DFT results

EAM (force field) run on orthorhombic MgNi₅ (Cmmm) finished: VRH shear modulus G = 30.68 GPa, E_VRH = 84.83 GPa, Poisson's ratio (Voigt–Reuss–Hill average) = 0.382, polycrystalline longitudinal sound velocity = 4.920 km/s, polycrystalline shear wave velocity = 2.147 km/s, Θ_D (elastic) = 305.4 K
PET-OMAD-S (machine-learned potential) run on tetragonal SrMg₂AuGa (I4mm) finished: VRH shear modulus G = 16.03 GPa, E_VRH = 43.09 GPa, elastic constant C11 = 54.70 GPa, elastic constant C12 = 38.13 GPa, elastic constant C13 = 41.61 GPa, elastic constant C33 = 65.83 GPa
MACE-MPA-0 (machine-learned potential) run on trigonal Rb₂SnH₆ (P3̄m1) finished: VRH shear modulus G = 7.71 GPa, E_VRH = 20.10 GPa, elastic constant C11 = 27.10 GPa, elastic constant C12 = 11.41 GPa, elastic constant C13 = 13.45 GPa, elastic constant C33 = 23.46 GPa
PET-OMAD-S (machine-learned potential) run on rock-salt AgBr (Fm-3m) finished: VRH shear modulus G = 9.37 GPa, E_VRH = 26.48 GPa, elastic constant C11 = 74.31 GPa, elastic constant C12 = 38.92 GPa, elastic constant C44 = 5.94 GPa, Poisson's ratio (Voigt–Reuss–Hill average) = 0.413; vs experiment: shear modulus 9 GPa (rocksalt), Young's modulus 24.7 GPa, C11 56.3 GPa (cubic, single crystal, 298 K), C12 33 GPa (rock-salt, single crystal, 300 K), C44 7.2 GPa (rock-salt, single crystal, 300 K), Poisson's ratio 0.398 (rock salt, 298 K, Hill average of single-crystal constants, ultrasonic pulse)
MACE-MPA-0 (machine-learned potential) run on orthorhombic Ni₂CuAl (Pmmm) finished: VRH shear modulus G = 55.36 GPa, E_VRH = 148.9 GPa, Poisson's ratio (Voigt–Reuss–Hill average) = 0.345, polycrystalline longitudinal sound velocity = 5.626 km/s, polycrystalline shear wave velocity = 2.739 km/s, Θ_D (elastic) = 403.6 K
PET-OMAD-S (machine-learned potential) run on tetragonal Cd₅S₄Se (I4̄) finished: VRH shear modulus G = 15.61 GPa, E_VRH = 42.99 GPa, elastic constant C11 = 75.31 GPa, elastic constant C12 = 47.23 GPa, elastic constant C13 = 52.71 GPa, elastic constant C33 = 69.83 GPa
PET-OMat-S (machine-learned potential) run on orthorhombic Sc₃Zr₃Ru₃CuPt₂ (Imm2) finished: VRH shear modulus G = 44.70 GPa, E_VRH = 121.7 GPa, highest zone-center phonon frequency of the computed cell = 263.3 1/cm, excess enthalpy over a mechanical mixture of F4̄3m ScZrRuPt and F4̄3m ScZrRuCu = -7.789 meV atom⁻¹, Poisson's ratio (Voigt–Reuss–Hill average) = 0.362, polycrystalline longitudinal sound velocity = 4.733 km/s
PET-MAD-S 1.6 (machine-learned potential) run on trigonal LiSnGaF₆ (P312) finished: VRH shear modulus G = 24.56 GPa, E_VRH = 65.16 GPa, elastic constant C11 = 94.37 GPa, elastic constant C12 = 46.72 GPa, elastic constant C13 = 48.63 GPa, elastic constant C33 = 87.26 GPa
PET-OMAD-S (machine-learned potential) run on ScNbO4 (C2/m) finished: VRH shear modulus G = 49.72 GPa, E_VRH = 134.9 GPa, Poisson's ratio (Voigt–Reuss–Hill average) = 0.356, polycrystalline longitudinal sound velocity = 7.361 km/s, polycrystalline shear wave velocity = 3.479 km/s, Θ_D (elastic) = 488.3 K
PET-MAD-S 1.6 (machine-learned potential) run on monoclinic In₂Pb (C2/m) finished: VRH shear modulus G = 4.40 GPa, E_VRH = 12.77 GPa, Poisson's ratio (Voigt–Reuss–Hill average) = 0.450, polycrystalline longitudinal sound velocity = 2.370 km/s, polycrystalline shear wave velocity = 0.714 km/s, Θ_D (elastic) = 79.77 K
PET-MAD-S 1.6 (machine-learned potential) run on Sr2AgO2I (R-3m) finished: VRH shear modulus G = 19.97 GPa, E_VRH = 52.89 GPa, elastic constant C11 = 83.02 GPa, elastic constant C12 = 36.77 GPa, elastic constant C13 = 30.68 GPa, elastic constant C33 = 89.23 GPa
PET-OMAD-S (machine-learned potential) run on cubic TiN (Pm3̄m) finished: VRH shear modulus G = 85.16 GPa, E_VRH = 225.1 GPa, elastic constant C11 = 383.5 GPa, elastic constant C12 = 124.0 GPa, elastic constant C44 = 63.82 GPa, Poisson's ratio (Voigt–Reuss–Hill average) = 0.322; vs experiment: TiN (Fm-3m): shear modulus 176.2 GPa, Young's modulus 350 GPa, Poisson's ratio 0.22 (ceramic)